r²SCAN+rVV10 predicts that one Cd atom on free-standing graphene with a divacancy whose 4 rim atoms are replaced by N (at the transition state for passing through) has a distance from the sheet's mid-plane of 0.00 Å, a Bader charge of Cd of 1.20 e, a Hirshfeld moment of Cd of 0.00 μB, a net spin moment of 0 μB, a shortest Cd-N distance of 2.06 Å and a deformation energy of the sheet of 1.09 eV. rev-vdW-DF2//r²SCAN+rVV10 gives the reaction GaMe3 → GaMe2* + Me* (GaMe3 = trimethylgallium) at a full inhibitor layer of aniline (bound by aniline → C6H6N* + ½ H2; 2.6 per nm²) on bare Mo(110) (1.54 nm² cell) (remark: not checked against measurements; its electronic state is in doubt; the inhibitors move aside, over an unknown barrier) a reaction energy (from the separated reactants to the adsorbed products) of 0.57 eV. r2SCAN predicts that an O atom (bonded to 1 In, 1 Ga and 1 Zn; 2.91 Å from the defect) at interstitial H (charge -1; as H on metal; nearest metals Ga at 1.5 Å, Ga at 3.2 Å and In at 4.0 Å) in amorphous InGaZnO4 of low density (4.75 g/cm³) (remark: such values missed their lab check; a learned potential made the glass; usually not the lowest form at this charge) has a quadrupole coupling C_Q of ¹⁷O of 4.77 MHz and a field-gradient asymmetry η of 0.41. transition-state theory on HSE06-D3(BJ)//r²SCAN+rVV10 predicts that the reaction N-H* + HfCp(NMe2)3 → N-Hf(C5H5)(NMe2)2* + HNMe2 (HfCp(NMe2)3 = (cyclopentadienyl)tris(dimethylamido)hafnium) at a full inhibitor layer of 1,2,4-triazole (bound by triazole + NH2* → C2H2N3* + NH3; 3.4 per nm²), less one molecule per cell, on NH2/NH-terminated amorphous Si3N4 (4.3 NH2/nm², 4.3 NH/nm²) (1.16 nm² surface unit cell, gas-phase pressure of 10 Pa) (remark: not checked against measurements; a lower path may exist; an unconfirmed saddle; its edge-sharing tetrahedra may be unusually reactive; one patch of a glass that a learned potential made; the slab has a lower form; with estimated vibrations) has a log10 of the net rate per site in s⁻¹, ignoring competing reactions (150 °C) of -10.7, a log10 of the net rate per site in s⁻¹, ignoring competing reactions (250 °C) of -9.7 and a log10 of the net rate per site in s⁻¹, ignoring competing reactions (350 °C) of -9.0. optB88-vdW//r²SCAN+rVV10 predicts that the reaction Hf(NO3)4 → Hf(NO3)3* + NO3* on amorphous HfO2 with 6.7 OH per 100 Å² of surface (cell footprint 1.19 nm²) (remark: r2SCAN+rVV10 missed its lab check on barriers; a higher saddle may lie on the way; one patch of a glass that a learned potential made) has a transition-state energy (relative to the separated reactants) of -2.10 eV. scalar-relativistic r²SCAN gives a pair of neutral As and Au atoms in vacuum (lowest-lying state found, central collision (b = 0), energy in the centre-of-mass frame) (remark: not checked against measurements) a distance of closest approach (at 1000 eV) of 0.684 Å and a distance of closest approach (at 3000 eV) of 0.505 Å. DD-PBE0 on HSE06 geometries predicts that substitutional Fe on the Si site (Fe_Si) in low quartz (silicon dioxide) (charge +1, spin 3/2, about C2 symmetry, nucleus: Si with 4 O at 1.60 to 1.69 Å, 3.13 Å from the atom with the most spin, mean of 2 alike) has a net spin on the atom (in its Voronoi cell) of 0.010 electrons. r²SCAN ΔSCF on r²SCAN+rVV10 geometries gives a Ga atom (in CH3Ga; bonded to C, and to 3 Ru of the surface) of reacted GaMe3 (split into CH3Ga (on Ru) and 2 × CH3 (on Ru)) on O-precovered Ru(0001) (0.25 ML, hcp sites, 2×2) (surface coverage 0.99 nm⁻²) (remark: its lab check passed, but had no case like this; its calibration, in a metal, may not carry over; other products may be lower) a core-level Ga 2p3/2 binding energy (from the Fermi level, calibrated to one measured line) of 1116.22 eV. r²SCAN on r²SCAN+rVV10 geometries gives intact adsorbed H2Se on clean NiAl(110) (surface coverage 1.08 nm⁻²) (remark: at best metastable, as a reacted form is lower) a work function with the adsorbate of 4.14 eV. optB88-vdW//rev-vdW-DF2 gives the reaction Al(C2H5)2Cl* → Al(C2H5)Cl* + C2H5* on Al-terminated θ-CuAl2(001) (remark: this method puts whole depositions too far uphill) a reaction energy (each species adsorbed separately) of -0.17 eV. PBEsol gives the band of the C-C stretch of CH bonded to two C (mixed with the C-C stretch of CH bonded to two C and Cu; the 2nd highest in wavenumber of 3 such; one mode per cell) at the reacting site after the step aniline → NHPh* + H* (aniline dissociates at a bond to H) on clean Cu(111) surface (cell covering 0.9 square nanometres) (remark: the product may have lower forms) a mean length of the stretching bonds of 1.400 Å. r²SCAN+rVV10 gives a substrate-free Hf0.5Zr0.5O2 film 8 cation layers thick, cut parallel to the (110) plane of the monoclinic P21/c crystal (ordering: alternating Hf/Zr planes, surface substitution: O → 2 F, substitutions per face per cell: 1, cell area: 38 Å²) (remark: not checked against measurements) a change from the bulk in the spacing between cation layers 7 and 8 (counted from the face with the higher vacuum level) of -6.6 %. PBE0-D3(BJ)//ωB97X-D3(BJ) gives the gas-phase ion-pair formation e⁻ + InMe3(NCMe) → InMe3⁻ + MeCN⁺ + e⁻ (NCMe: acetonitrile) (remark: not checked against measurements) a thermochemical threshold energy at 0 K of 11.98 eV. r²SCAN+rVV10 predicts that In_4 on clean α-Al2O3(0001) (unreacted with the surface) (remark: this method missed its lab check; the flat form isn't level) has an energy of the heaped or upright form less the flat-lying form of 0.63 eV. rev-vdW-DF2 predicts that the band of the antisymmetric deformation of CH3 bonded to O (3 modes per cell) at the reacting site after the step Si-H* + Si(nPr)(OMe)3 → Si-Si(nPr)(OMe)2* + MeOH on H/Si(100)-(2×1) at 1 ML coverage (one H on each dimerized Si) (cell covering 1.2 square nanometres) (remark: not checked against measurements; the product may have lower forms) has an infrared intensity (per cell, field normal to the surface) of 3.9 km/mol. optB88-vdW//rev-vdW-DF2 predicts that IrH(PF3)4(g) + 1/2 HCOOH(g) → Ir(s) + 4 PF3(g) + 1/2 HCHO(g) + 1/2 H2O(g) (remark: this method missed its lab check, putting depositions too far uphill) has an electronic reaction energy of 2.16 eV, a reaction free energy with each gas at 1 bar (200 °C) of -0.74 eV, a reaction free energy with each gas at 1 bar (300 °C) of -1.29 eV and a reaction free energy with each gas at 1 bar (400 °C) of -1.83 eV. PBEsol ΔSCF on r²SCAN+rVV10 geometries predicts that a C atom (in C8H10O2Ru; bonded to O and Ru, and to 3 W of the surface; C-O 1.31 Å, C-Ru 2.03 Å, C-surface W 2.19 to 2.33 Å) of reacted tricarbonyl(2,3-dimethylbutadiene)ruthenium (split into C8H10O2Ru (on W) and CO (on W)) on clean W(110) surface (surface coverage 0.88 nm⁻²) (remark: not checked against measurements; other products may be lower) has a core-level C 1s binding-energy shift (relative to C bonded to O and Ru in gaseous Ru(dmbd)(CO)3, after adding the adsorbate-free surface's work function) of -2.99 eV. optB88-vdW//rev-vdW-DF2 gives the surface reaction CH3CH2CH_ads → CH3CH2C_ads + H_ads on single-crystal Rh(111) (remark: the same calculation in rev-vdW-DF2 missed its lab check) an activation barrier from the adsorbed reactant of 0.04 eV. HSE06 gives interstitial Ge (Ge_i) in Ge (germanium) (μ_tot(q = +2) = 0 μB, μ_tot(q = +1) = 1 μB) (remark: one charge is never the lowest (negative U)) a transition level above valence band (+2/+1) of 0.73 eV and a transition level below conduction band (+2/+1) of 0.06 eV. r²SCAN with HSE06 band edges predicts that a substitutional vanadium impurity in C (carbon) (space group Fd-3m) (chemical potentials referenced to the elemental phases) (remark: not converged with the cell's size; not checked against measurements) has a formation energy with Fermi level in mid gap of 8.56 eV and a most stable charge with Fermi level in mid gap of 0.00 e. LAK on r²SCAN geometries gives the 84 O atoms in amorphous InGaZnO_x (In/Ga/Zn molar ratio 1/1/4) (defect-free, melt-quenched sample 4) (remark: such values missed their lab check; a learned potential made the glass) a mean size of the quadrupole coupling C_Q of ¹⁷O (over all) of 2.89 MHz, a mean size of the quadrupole coupling C_Q of ¹⁷O (over the 23 bonded to 3 metals) of 4.28 MHz and a mean size of the quadrupole coupling C_Q of ¹⁷O (over the 61 bonded to 4 metals) of 2.37 MHz. r²SCAN-D4//ωB97X-D3(BJ) predicts that gaseous Ta(SH)2⁻ (triplet, anion of: bis(sulfanyl)tantalum) (remark: the singlet is spin-contaminated, so the true gap is probably about twice this; a ground state's spin is unsure) has an electronic energy of the singlet relative to the triplet of -0.09 eV. r²SCAN ΔSCF predicts that the nearest metal to an H on metal at an O vacancy holding two H (charge 0) in amorphous In-Ga-Zn oxide (In:Ga:Zn = 1:3:6) (remark: not checked against measurements; a learned potential made the glass; some sites include a lasting rearrangement of the glass) has a core-level Ga 2p binding-energy shift (relative to its element's mean in the defect-free film, mean over 4 sites where that is Ga) of 0.10 eV, a core-level Ga 2p binding-energy shift (relative to its element's mean in the defect-free film, lowest of 4 sites where that is Ga) of -0.25 eV, a core-level Ga 2p binding-energy shift (relative to its element's mean in the defect-free film, highest of 4 sites where that is Ga) of 0.51 eV and a scatter (1σ) of the core-level Ga 2p binding-energy shift (over 4 sites where that is Ga) of 0.31 eV. rev-vdW-DF2 predicts that the reaction AlClI2* → AlI2* + Cl* on Al-terminated Al3Ti(110) (remark: this method puts whole depositions too far uphill) has a reaction energy (each species adsorbed separately) of 0.12 eV.